Computed values

crystal & functional & CBM effective mass [m_0] \\
\hline
α-germanium nitride & LAK & 0.26 \\